Computed values

TiTaMoIr, film with its surfaces parallel to the (110) planes, about 9 Å thick
functional: DFT (PBEsol)
D(E) averaged from about 0.2 eV below to about 0.2 eV above E$_{F}$: 0.716 states/eV per atom

TiMo$_{2}$Al$_{2}$, film with its surfaces parallel to the (100) planes, about 10 Å thick (on the ordered crystal's own axes)
functional: optB88-vdW
WF: 4.05 eV

Mn$_{4}$AlSnC$_{2}$ (space group P$\bar{6}$m2)
functional: r2SCAN meta-GGA
remark: not the ground state
D(E) averaged from about 0.4 eV below to about 0.4 eV above E$_{F}$: 0.494 states/eV per atom
degree of spin polarisation around E$_{F}$: -35.17 %
maximum spin magnetic moment on a single atom: 2.716 Bohr magnetons

W$_{2}$MoGe$_{2}$Si$_{4}$ (space group I4mm)
functional: SevenNet-l3i5 (machine-learned potential)
VRH shear modulus G: 90.94 GPa
Hill Young's modulus E$_{H}$: 238.9 GPa
elastic tensor component C$_{11}$: 285.2 GPa
elastic tensor component C$_{12}$: 216.4 GPa
elastic tensor component C$_{13}$: 110.7 GPa
elastic tensor component C$_{33}$: 485.1 GPa

TiCuAl (space group I4mm), Zn at the Cu position, 1 in 9
functional: DFT (PBEsol)
D(E) averaged from about 0.4 eV below to about 0.4 eV above E$_{F}$: 0.675 states/eV per atom

Ni$_{4}$Si (space group I4/m)
functional: DFT-LDA
D(E) averaged from about 0.4 eV below to about 0.4 eV above E$_{F}$: 1.098 states/eV per atom

RhPt2ZnO6 (space group Cmmm), Cl substituting for O (4-fold site), 1 in 18
functional: r2SCAN meta-GGA
D(E) averaged from about 0.4 eV below to about 0.4 eV above E$_{F}$: 0.221 states/eV per atom
total spin magnetic moment of the cell: 0.035 Bohr magnetons
maximum spin magnetic moment on a single atom: 0.233 Bohr magnetons

Sc2FeRuCo4C2 (space group I4/mmm)
functional: MACE-MPA-0 (machine-learned potential)
B$_{0}$: 170 GPa

SrAgVTe$_{3}$ (space group P2$_{1}$/m)
functional: r2SCAN meta-GGA
lattice parameter a: 8.315 angstrom
b-axis lattice constant: 4.268 angstrom
unit cell dimension c: 9.854 angstrom

YLuHf4C3N3 (space group P2/m)
functional: r2SCAN meta-GGA
ρ$_{calc}$: 11.44 g/cm³
mean NN distance: 2.296 angstrom
lattice parameter a: 5.697 angstrom
b-axis lattice constant: 3.299 angstrom
unit cell dimension c: 8.155 angstrom
β (conventional cell): 90.23 °

Sc2SbO2 (space group I4/mmm)
functional: r2SCAN meta-GGA
lattice parameter a: 3.625 angstrom
unit cell dimension c: 12.59 angstrom

Co3Si (space group Cmcm), (010) surface, 11.0 Å film
functional: PBEsol+DMFT
largest long-lived d-shell local moment in the paramagnetic state: 1.677 Bohr magnetons
largest equal-time local magnetic moment of any d shell: 1.878 Bohr magnetons

Ca$_{6}$NiRhCu$_{2}$ (space group Pm)
functional: DFT (PBEsol)
V/N: 24.1 A^3/atom

LaPdAuSn2 (space group P4/nmm)
functional: DFT (PBEsol)
V/N: 22.8 A^3/atom

Mg$_{2}$Sc$_{2}$Ir$_{4}$B (space group I4/mmm)
functional: DFT (PBEsol)
formation enthalpy: -0.64 eV atom⁻¹

TiTaNi$_{2}$Al$_{3}$Si (space group Pmm2)
functional: r2SCAN meta-GGA
formation enthalpy: -0.36 eV atom⁻¹